When 1T-niobium disulphide is calculated with r2SCAN+D3(BJ), the mean atomic volume is 19 A^3/atom.

We ran DFT-PBEsol on Mg3CdTa2Pd18 in I4mm and found that its mean atomic volume is 15 A^3/atom.

When Ba₅Sb₂O₂ in C2/m, monoclinic is calculated with MACE-MPA-0 (machine-learned potential), the mean atomic volume is 35 A^3/atom.

When KNa₃Cu₄S₄ in C2/m, monoclinic is calculated with DFT-r2SCAN, the mean atomic volume is 19 A^3/atom.

When MgLa₃Al in Cmcm, orthorhombic is calculated with PET-OMat-S (machine-learned potential), the mean atomic volume is 31 A^3/atom.

We ran PET-MAD-S 1.6 (machine-learned potential) on AgCNTe in Pnnm, orthorhombic and found that its mean atomic volume is 25 A^3/atom.

We ran DFT-PBEsol on CsRbSr₂Sb₂ in P4mm, tetragonal and found that its mean atomic volume is 45 A^3/atom.

We ran DFT-r2SCAN on MnGaGe in I4/mmm, tetragonal (remark: doubtful) and found that its mean atomic volume is 16 A^3/atom.

We ran MACE-MPA-0 (machine-learned potential) on NiCoRuSi₂ in Pmma, orthorhombic and found that its mean atomic volume is 13 A^3/atom.

When Pd₃Ga in P6₃/mmc, hexagonal is calculated with DFT-r2SCAN, the mean atomic volume is 15 A^3/atom.

We ran DFT-r2SCAN on HfZr₅Ru₄ in P4/mmm, tetragonal and found that its mean atomic volume is 18 A^3/atom.

We ran r2SCAN+D3(BJ) on AgCuGa₂Te₂Se₂ in C2, monoclinic and found that its mean atomic volume is 26 A^3/atom.

We ran Stillinger-Weber (force field) on Cd3Zn3S2Te3Se in Pm and found that its mean atomic volume is 27 A^3/atom.

We ran DFT-r2SCAN on Ba4Sn11Ge in Imm2 and found that its mean atomic volume is 31 A^3/atom.

When Ta₇Ge in Fmmm, orthorhombic is calculated with DFT-PBEsol, the mean atomic volume is 17 A^3/atom.

When TaRuFeAl in F4̄3m, cubic is calculated with r2SCAN+rVV10, the mean atomic volume is 14 A^3/atom.